Calculated properties

gas-phase dissociative electron attachment e⁻ + Mo(O)Me → MoO + CH3⁻ | PBE0-D3(BJ)//ωB97X-D3(BJ) (remark: not checked against measurements) | thermochemical threshold energy at 0 K 2.87 eV
surface reaction SiH3N(C(CH3)(NCH(CH3)2))(CH(CH3)2)(ads) → iPr-amd(ads) + SiH3(ads) on NiSi2(111) with Si termination, iPr-amd: N,N'-diisopropylacetamidinate | RPBE//rev-vdW-DF2 (remark: the reactant is unbound in this method, so this means little) | activation barrier from the adsorbed reactant 0.83 eV
wurtzite zinc oxide (P63mc), complex of N at the O position and N at the O position, charge +1, spin 1/2, about C1 symmetry, nucleus: Zn with 3 O at 1.92 to 1.93 Å and 1 N at 2.11 Å, 2.82 Å from the atom with the most spin | PBEsol on HSE06 geometries (remark: this charge is never the stable one) | quadrupole coupling eQVzz/h of ⁶⁷Zn 40.9 MHz | net spin on the atom (in its Voronoi cell) 0.028 electrons
polar orthorhombic (Pca21) Hf0.5Zr0.5O2 with Sc on 6.25% of the cation sites and compensating vacancies on 1.56% of the O sites, (111) film at +2% biaxial strain, one quasi-random Hf15Zr15Sc2O63 cell | r2SCAN+rVV10 | effective coordination number of O 3.4 | mean bond length of O 2.144 Å